{"compound": "monoclinic HfO2", "system": "H–La complex (H_i–La_Hf), spin-polarized, total moment 1 μB at charge state -1 and 0 μB at charge state -2, not the lowest-energy structure but a metastable one at charge state -1", "method": "DD-r²SCAN", "remark": "one charge is never the lowest (negative U); the host also self-traps holes; such barriers missed their lab check, and real ones can be far lower", "Marcus capture barrier (hole capture at charge -2) [eV]": 0.16}